Computed values

At the hybrid DFT (HSE06) level, the (11-20) surface of Ca2Ni3CuSi2 (P3m1) (9.9 Å film) shows a density of electronic states g(E) within roughly 0.2 eV on either side of the Fermi level of 0.426 states/eV per atom.
According to GAM, rhombohedral SmNaSe₂ (R3̄m, rhombohedral) has a density of electronic states g(E) within roughly 0.2 eV on either side of the Fermi level of 2.687 states/eV per atom, an average Fermi velocity of 0.526 10⁵ m/s, a spin polarization around the Fermi energy of 98.38 % and a highest spin magnetic moment among all atomic sites of 5.516 μB.